DFT results

Ru2Al3 (I4/mmm), Ge substituting for Ru, 1 in 10 by DFT-PBEsol => substitution energy 2.30 eV
InSc2Y3N6 (Cm), titanium-for-yttrium substitution (Ti(Y)) (site 2 of 3), on 1 of 6 sublattice sites by DFT-HSE06 (remark: doubtful: it includes the strain energy of another functional's geometry) => substitution energy 0.82 eV
Cr2FeSrO8 (P-3), chlorine-for-oxygen substitution (Cl(O)) (1-fold site), on 1 of 24 sublattice sites by DFT-PBEsol (remark: doubtful) => substitution energy 1.02 eV
Sn3Ge2 (Cm), indium-for-germanium substitution (In(Ge)) (next to 3 Ge and 1 Sn), on 1 of 12 sublattice sites by MACE-MPA-0 (machine-learned potential) => substitution energy -0.05 eV
BiGaPt2Zr2 (I-42d), silicon-for-gallium substitution (Si(Ga)), on 1 of 4 sublattice sites by optB88-vdW (remark: doubtful: it includes the strain energy of another functional's geometry) => substitution energy 0.74 eV
CuAuY2Si2 (P-6m2), zinc-for-copper substitution (Zn(Cu)), on 1 of 4 sublattice sites by DFT-HSE06 => substitution energy 0.23 eV
Pt2CoFe9 (P4/mmm), silver-for-iron substitution (Ag(Fe)) (site 3 of 4), on 1 of 18 sublattice sites by TM (remark: doubtful: it includes the strain energy of another functional's geometry) => substitution energy 1.01 eV
Rb3LaCl6 (R-3), Ba substituting for La, 1 in 4 by DFT-HSE06 (remark: doubtful: it includes the strain energy of another functional's geometry) => substitution energy 4.50 eV